First-principles data

Zn3Mg2S4Se (space group No. 160) by GGA-PBEsol -> CBM effective mass 0.18 m_0
Co3Mn (space group No. 166), (0001)-plane biaxial strain: -0.5% by GGA-PBEsol -> volume 10.9 Å3/atom
InLiBr4 (space group No. 65) by SevenNet-0+D3(BJ) (machine-learned potential) (remark: without LO-TO splitting) -> highest Γ-point phonon frequency 261 cm⁻¹
Ag5Cl3I2 (space group No. 71), (001) biaxial strain, ε∥ = +3%, ε⊥ = 0 by GGA-PBEsol (remark: doubtful) -> orientationally averaged effective hole mass (harmonic average) 0.583 m_0, E_strain 12.95 meV/atom